With r²SCAN with HSE06 band edges, we obtain for the point defect Hf_In in ordered In₀.₂₅Al₀.₇₅As (P4̄3m) (alloy with an ordered atomic arrangement) (remark: a further charge may be stable; this method missed its lab check) a most positive thermodynamically stable charge state of 1 e and a lower end of the stable charge-state range of 0.00 e.